Computed values

gas-phase dissociative ionization e⁻ + PtHMe(cod) → PtHMe + cod⁺ + 2 e⁻, cod: 1,5-cyclooctadiene; PBE0-D3(BJ)//ωB97X-D3(BJ) (remark: not checked against measurements); 0 K thermochemical threshold energy: 11.01 eV
CCCHC(C)O(ads) → CCCHCC(ads) + O(ads) on Al/Cu-terminated θ-CuAl$_2$(101); rev-vdW-DF2 (remark: the surface itself rearranges; a much lower path may exist); transition-state C–O bond length for the bond being broken: 1.65 Å; modulus of the imaginary harmonic frequency of the transition structure on a rigid slab: 383 cm^-1; net QTAIM charge on the adsorbate in the transition state: -3.57 e; E$_{ZPE}$(TS) − E$_{ZPE}$(IS): -0.08 eV
amorphous In-Ga-Zn oxide (In:Ga:Zn = 3:1:1), Zn atom (bonded to 5 O; to 4 O without the defect; 3.52 Å from the defect) at an O vacancy (charge +2; the missing O was bonded to 3 In; nearest metals In at 2.4 Å, In at 2.5 Å, In at 3.0 Å, Zn at 3.1 Å and In at 3.2 Å); LAK on r2SCAN geometries (remark: such values missed their lab check; a learned potential made the glass); C_Q (e²qQ/h) of ⁶⁷Zn: 16.1 MHz
insertion reaction SiCl$_4$ + GeH$_2$ → GeH$_2$ClSiCl$_3$ in the gas phase; PW6B95-D3(BJ)//ωB97X-D3(BJ) (remark: the same calculation in ωB97M-V missed its lab check on activation energies); H(TS) − H(separated reactants) at 298 K on the singlet (S = 0) surface: 0.1 kJ/mol
bare Cu(111) slab, surface Cu atom (bonded to 9 Cu, and to Mo of the adsorbate; 0.1 Å below the adsorbate-free surface's top heavy atom; Cu-Cu 2.42 to 2.58 Å, Cu-adsorbate Mo 2.39 Å) beside the adsorbed product of the step MoO2Cl2 → MoOCl2* + O*, adsorbate coverage of 1.14 per nm²; PBEsol ΔSCF on r2SCAN+rVV10 geometries (remark: its lab check passed, but had no case like this; not fully relaxed in its magnetic state; the product may have lower forms); E$_B$(Cu 2p3/2) (E$_F$ = 0, calibrated to one experimental line): 933.00 eV; Cu 2p3/2 chemical shift referenced to the substrate's own Cu 2p3/2 line: 0.19 eV
aqueous-phase Si–O bond cleavage of Si(NH$_2$)(OH)$_2$–OSiH$_3$ (silicon oxynitride cluster) by HF$_2$⁻ in the presence of NH$_4$⁺, reactants plus 3 explicit H2O, preformed etchant complex conc. 1 M, associative mechanism; ωB97M-V/SMD//B3LYP-D4 (remark: this method missed its lab check); free energy of the product complex with respect to the isolated reactants at 25 °C: -21.1 kJ/mol
P42/nmc-phase HfO$_2$ whose cation sites are 12.5% Y and whose O sites are 3.12% vacant, the vacancies compensating the dopant, epitaxially strained to the (001) plane of the polar phase at +2% biaxial strain, in its own lowest-energy orientation, single Hf$_{28}$Y$_4$O$_{62}$ SQS; r2SCAN+rVV10 (remark: not checked against measurements; the tetragonal cell is distorted, and is tetragonal only on average); shortest axis of the pseudocubic unit cell: 5.074 Å; middle pseudocubic lattice parameter: 5.158 Å; largest of the three pseudocubic cell lengths: 5.349 Å
Ir(CH$_2$CHCH$_2$)(CO)$_3$* → Ir(CH$_2$CHCH$_2$)(CO)$_2$* + CO* on CH$_2$CHCH$_2$-precovered Ir(111) (3.1 CH$_2$CHCH$_2$/nm²), lateral cell area: 1.61 nm²; r2SCAN+rVV10//rev-vdW-DF2 (remark: the same calculation in rev-vdW-DF2 missed its lab check on clean surfaces' barriers); transition-state energy relative to the gas-phase reactant: -3.60 eV
amorphous Ta$_2$O$_5$ surface with a coverage of 4.7 OH/nm², etch step *Ta + *OH + HF(g) + HF(g) → *Ta-F + HF(g) + H2O(g) (HF turning OH into H2O, with a second HF as the proton's relay), at a site with one Ta that starts bonded to O at 1.88, O at 1.89, O at 1.90, O at 1.91 and O at 2.05 Å, 1.27 nm² cell; r2SCAN+rVV10 (remark: not checked against measurements; a barrierless path may exist; a higher saddle may lie on the way; a lower path may exist; one patch of a glass that a learned potential made; the surface is metastable, as it has a lower form); energy barrier from the adsorbed reactants to the transition state: 0.45 eV; relative TS energy (separated reactants = 0): -0.99 eV; transition-state energy relative to the adsorbed products: 0.78 eV; overall activation barrier including desorption (largest uphill energy difference from any state to a later one): 1.36 eV
SiH3SiH2SiH2 adsorbed on Si-terminated CoSi2(111) precovered with 9.0 Cl per nm², 1.12 nm² cell; rev-vdW-DF2 (remark: the surface itself rearranges; the layer rearranges into a higher form than its reference, and a lower one may exist; may include a further rebuilding of the surface); total net Bader charge summed over the adsorbate atoms: 0.12 e; adsorbate-induced work function change: -0.39 eV; highest harmonic wavenumber of the adsorbate: 2190 cm^-1
Langmuir–Hinshelwood step TiCl* + H* → Ti* + HCl* on the Si/Ti-terminated (0001) face of Ti$_5$Si$_3$; harmonic transition-state theory on RPBE//rev-vdW-DF2 (remark: the program warned about an electronic state; the path's real top is probably higher; probably too high; only an estimate, as no saddle converged); common logarithm of the rate constant of the forward reaction in s⁻¹ per site, at 200 °C and unit coverages: -19.3; common logarithm of the rate constant of the forward reaction in s⁻¹ per site, at 300 °C and unit coverages: -13.3; common logarithm of the rate constant of the forward reaction in s⁻¹ per site, at 400 °C and unit coverages: -9.1; common logarithm of the rate constant of the back reaction in s⁻¹ per site, at 300 °C and unit coverages: 13.1
hfac* + N$_2$H$_4$* → Hhfac* + NH$_2$NH* on Rh(100), Hhfac: hexafluoroacetylacetone (enol), hfac: hexafluoroacetylacetonate; harmonic transition-state theory on r2SCAN+rVV10//rev-vdW-DF2 (remark: the same calculation in rev-vdW-DF2 missed its lab check on barriers; a lower minimum lies just before the saddle); common logarithm of the rate constant of the forward reaction in s⁻¹ per site, at 200 °C and unit coverages: 12.4; common logarithm of the rate constant of the forward reaction in s⁻¹ per site, at 300 °C and unit coverages: 12.3; common logarithm of the rate constant of the forward reaction in s⁻¹ per site, at 400 °C and unit coverages: 12.3